DFT results

- α-AlF3(01-12) at its sixfold site, ligand transfer F* + CCl4 → Cl* + CFCl3, which hands Cl to a top Al atom (originally bonded to 6 F), 1.92 nm² cell: r²SCAN+rVV10 d_Cl-Al (new bond, product) 2.14 Å
- fluorinated α-Al₂O₃(0001) with 15.3 F/nm², ligand transfer F* + CCl4 → Cl* + CFCl3, which hands Cl to a top Al atom (originally bonded to 3 O and 3 F), surface area of 1.37 nm² per cell: r²SCAN+rVV10 (remark: a surface atom is also pulled from its site; the product has a lower form) d_Cl-Al (new bond, product) 2.05 Å